Simulation summary

According to GW (G0W0@r2SCAN), sodium lanthanum sulfide (NaLaS2) [P-3m1, #164] has a theoretical energy gap of 4.03 eV.